DFT results

* Sr4Hf3TiO12 (space group P-1), neutral O vacancy (site 1 of 6), 40-atom cell, from the pure elements: HSE06 (remark: doubtful: it includes the strain energy of another functional's geometry) E_f 6.88 eV
* Sc3As2S, (10-10) film, ≈10-Å-thick layer, film plane {211} in the underlying cubic frame, outermost Sc exchanged for In: PBEsol work function Φ 4.66 eV
* Nb5Pt3O (space group P6_3/mcm), neutral O vacancy (V_O), 36-site supercell: OFR2 density of states within about 0.4 eV of the Fermi energy 0.740 states/eV per atom
* MnFeGe (space group Pmmn), Os at the Fe position (Os_Fe), 1 of 8 replaced: PBEsol density of states within about 0.4 eV of the Fermi energy 0.656 states/eV per atom, spin polarization around the Fermi energy -28.72 %, net spin magnetic moment per cell 36.95 μB, largest atomic spin magnetic moment 2.818 μB
* Nb4Mo5 (space group P-3m1), Ta at the Nb position (Ta_Nb) (next to 8 Mo and 6 Nb), 1 of 16 replaced: HSE06 density of states within about 0.4 eV of the Fermi energy 0.461 states/eV per atom
* PtAu8Ag6 (space group R-3), (0001) surface, 11.6 Å film: r2SCAN density of states within about 0.2 eV of the Fermi energy 0.298 states/eV per atom
* U2Ir2Sn (space group P4/mbm), neutral U vacancy (V_U), 30-atom supercell, referenced to the pure elements: rVV10 (remark: doubtful: it includes the strain energy of another functional's geometry) E_f 2.67 eV
* monoclinic aluminum niobate, Au at the Nb position (Au_Nb), 1 of 6 replaced: HSE06 cell parameter a 12.11 angstrom, cell parameter along the b axis 3.778 angstrom, c-axis length 6.417 angstrom, average of the 6 shortest interatomic distances from the doping site 1.980 angstrom, ΔV_atom/V_atom -0.012 %
* PtTa2S2Se4 (space group C2/m): SevenNet-0 (machine-learned potential) (remark: doubtful: it includes the strain energy of another functional's geometry) heat of formation -0.76 eV per atom
* K2IrCl2Br4 (001) (space group C2/m), film 11.7 angstroms in thickness: HSE06 (remark: doubtful) CBM depth below vacuum 5.75 eV
* tetragonal rutile tin dioxide, P at the O position (P_O), doped with 12.5% phosphorus: BLYP+SOC net spin magnetic moment per cell 0.984 μB, largest atomic spin magnetic moment 0.396 μB, maximum magnitude of the site-projected orbital moment 0.000 μB
* RbKHgTe (space group F-43m), Sr substituting for K, 1 in 8: MS-B86bl (remark: doubtful: it includes the strain energy of another functional's geometry) substitution energy 0.10 eV
* V2Co3Ni (space group C2): r2SCAN (remark: doubtful) volume 11.4 A^3/atom
* Ti2Cr2C3 (001) (space group C2/m), film 9.6 angstroms in thickness: LDA magnetic moment per atom 0.00 μ_B/atom
* Ca3Au2Zn9 (space group C2/m), neutral Au-on-Ca antisite (next to 2 Au and 14 Zn), 28-atom cell: HSE06 density of states within about 0.4 eV of the Fermi energy 0.314 states/eV per atom
* Zr5Ag (space group P4/mmm), neutral Zr-on-Ag antisite defect (Zr_Ag), supercell of 24 atoms, under silver-rich conditions: r²SCAN+rVV10 E_f 1.23 eV